Simulation summary

Within PBEsol+DMFT, V_Ag× (site 2 of 2) in Ag2CuInS4 in I-4 (32-atom cell) is found to have a maximum long-time d-shell magnetic moment in the paramagnetic phase of 0.040 Bohr magnetons and a max. instantaneous d moment of 0.505 Bohr magnetons. Within PBEsol+DMFT, Ca_Fe in α-FeSi2 (1 in 8) is found to have a maximum long-time d-shell magnetic moment in the paramagnetic phase of 0.494 Bohr magnetons and a max. instantaneous d moment of 1.652 Bohr magnetons. Within PBEsol+DMFT, V_Fe× (next to 4 Co and 4 Fe) in Fe3Co2 in I4/mmm (25-atom cell) is found to have a maximum long-time d-shell magnetic moment in the paramagnetic phase of 2.416 Bohr magnetons and a max. instantaneous d moment of 2.680 Bohr magnetons. Within PBEsol+DMFT, V_Co× in FeCo3Ni3 in P63/m (28-atom cell) is found to have a maximum long-time d-shell magnetic moment in the paramagnetic phase of 2.508 Bohr magnetons and a max. instantaneous d moment of 2.744 Bohr magnetons. Within PBEsol+DMFT, V_Ir× in HfZrMoIr in F-43m (32-atom cell) is found to have a maximum long-time d-shell magnetic moment in the paramagnetic phase of 0.170 Bohr magnetons and a max. instantaneous d moment of 1.705 Bohr magnetons. a (010)-oriented TiCoAs surface in Pnma (3.7 Å film) was studied in PBEsol+DMFT, where its maximum long-time d-shell magnetic moment in the paramagnetic phase equals 0.217 Bohr magnetons, its max. instantaneous d moment equals 1.627 Bohr magnetons and its m*/m_band equals 1.308. Within PBEsol+DMFT, Cd_Cu (next to 4 Ag, 4 Co and 4 Cu) in CoAgCu3 in I4mm (1 in 15) is found to have a maximum long-time d-shell magnetic moment in the paramagnetic phase of 1.245 Bohr magnetons and a max. instantaneous d moment of 1.698 Bohr magnetons. a (101)-oriented YMnGe surface in P4/nmm (10.3 Å film) was studied in PBEsol+DMFT, where its maximum long-time d-shell magnetic moment in the paramagnetic phase equals 2.521 Bohr magnetons and its max. instantaneous d moment equals 2.980 Bohr magnetons.